Calculated properties

Ni(CO)3⁺ + NH3 + 2e⁻ channel in electron ionization of gas-phase Ni(CO)3(NH3) by B2GP-PLYP-D3(BJ)//ωB97X-D3(BJ) (remark: not checked against measurements; the double hybrid and the other functionals disagree) => thermodynamic threshold (T = 0 K) 10.60 eV
the gas-phase dissociative ionization e⁻ + SnMe(OH)2 → Sn(OH)2⁺ + CH3 + 2 e⁻ by ωB97M-V//ωB97X-D3(BJ) (remark: not checked against measurements) => thermodynamic threshold (T = 0 K) 10.26 eV
orthorhombic CoNbSi in Pnma, crystal structure from r2SCAN, cell edges b, a, c in order of increasing length by HSE06 + Boltzmann transport with a constant relaxation time (remark: the same calculation in r2SCAN missed its lab check on Hall coefficients for a constant mean free path; the mean Hall coefficient's sign depends on the scattering that is assumed) => ordinary Hall coefficient for B ∥ a and ωcτ ≪ 1 at 295 K (RH < 0 for electrons) -17.1 ×10⁻¹⁰ m³/C, low-field Hall coefficient R0 for H ∥ b at T = 295 K 1.63 ×10⁻¹⁰ m³/C, low-field ordinary Hall coefficient RH at 295 K for B ∥ c -4.65 ×10⁻¹⁰ m³/C, ordinary RH at 295 K (low-field limit, directional average, negative if electron-like) -6.72 ×10⁻¹⁰ m³/C
WCl5⁺ + C2H4 + 2e⁻ channel in electron ionization of gas-phase WCl5(C2H4) by r²SCAN-D4//ωB97X-D3(BJ) (remark: not checked against measurements) => thermodynamic threshold (T = 0 K) 8.67 eV